First-principles data

crystal  symmetry  case  theory  remark  substitution energy [eV]
1T-SiTe2  P-3m1  Sb substituting for Te, 1 in 36  rVV10  doubtful  0.51
In5GaAs2Sb4  Pm  P substituting for Sb (site 4 of 4), 1 in 8  r2SCAN  -  -0.07
Ca1 Sc1 Zn4  F-43m, No. 216  point defect Hf_Sc, 1 of 4 replaced  r2SCAN+D3(BJ)+SOC  -  0.91
MoP  P3m1  Sr substituting for Mo, 1 in 18  r2SCAN  doubtful  3.43